Simulation summary

According to r²SCAN+rVV10, a RuVO2F6(001) slab (No. 1) has a χ (semilocal DFT) of 8.24 eV and a semilocal IP of 9.32 eV.
According to r²SCAN+rVV10, a Ba3H2Si2O6(0001) slab (No. 164) (remark: a learned potential puts a cut that couldn't be used 0.12 J/m² lower; the crystal distorts in a learned potential) has a χ (semilocal DFT) of -0.70 eV and a semilocal IP of 4.00 eV.
According to r²SCAN+rVV10, a PbTiSnO6(010) slab (No. 29) (remark: about 0.8 eV less on a face of like energy) has a χ (semilocal DFT) of 6.38 eV and a semilocal IP of 8.10 eV.
At the r²SCAN+rVV10 level, an Y2WO6(120) slab (No. 19) (remark: about 0.3 eV less on a face of like energy) shows a χ (semilocal DFT) of 3.21 eV and a semilocal IP of 7.11 eV.
According to r²SCAN+rVV10, a ReSb5O12(SO4)4(0001) slab (No. 146) (remark: from the mean of two unlike faces) has a χ (semilocal DFT) of 7.64 eV and a semilocal IP of 9.59 eV.
At the r²SCAN+rVV10 level, a Sm6Ge3Se14(10-10) slab (No. 143) (remark: 4f levels left out) shows a χ (semilocal DFT) of 3.63 eV and a semilocal IP of 4.92 eV.
At the r²SCAN level, a ZnTa2O6(131) slab (No. 60) shows a χ (semilocal DFT) of 4.13 eV and a semilocal IP of 7.72 eV.
According to r²SCAN+rVV10, a Zn2SnSiN4(010) slab (No. 31) has a χ (semilocal DFT) of 4.01 eV and a semilocal IP of 5.61 eV.
According to r²SCAN+rVV10, an As2Te2Se(0001) slab (No. 166) has a χ (semilocal DFT) of 4.24 eV and a semilocal IP of 4.77 eV.
According to r²SCAN+rVV10, a Ba4Ti11O26(110) slab (No. 1) (remark: a learned potential puts a cut that couldn't be used 0.21 J/m² lower) has a χ (semilocal DFT) of 3.99 eV and a semilocal IP of 7.01 eV.
According to r²SCAN+rVV10, a Bi2Sc3SbO12(11-3) slab (No. 13) (remark: about 0.6 eV less on a face of like energy) has a χ (semilocal DFT) of 5.96 eV and a semilocal IP of 7.82 eV.
At the r²SCAN level, the (11-20) surface of BaBON (R3c) (remark: a learned potential puts a cut that couldn't be used 0.09 J/m² lower) shows a χ (semilocal DFT) of -1.03 eV and a semilocal IP of 2.23 eV.
According to r²SCAN, an Y3AlO6(21-34) slab (No. 148) has a χ (semilocal DFT) of 0.11 eV and a semilocal IP of 5.39 eV.
According to r²SCAN, a BaSrAl2Ge2N6(101) slab (No. 4) has a χ (semilocal DFT) of 0.17 eV and a semilocal IP of 3.58 eV.
At the r²SCAN level, a Rb2MgO2(100) slab (No. 122) (remark: from the mean of two faces 1.9 eV apart; a learned potential puts a cut that couldn't be used 0.20 J/m² lower; the crystal distorts in a learned potential) shows a χ (semilocal DFT) of -0.02 eV and a semilocal IP of 2.39 eV.
At the r²SCAN+rVV10 level, the (110) surface of La3Cu3Sb4 (I-43d) (remark: about 1.0 eV more on a face of like energy) shows a χ (semilocal DFT) of 3.20 eV and a semilocal IP of 3.60 eV.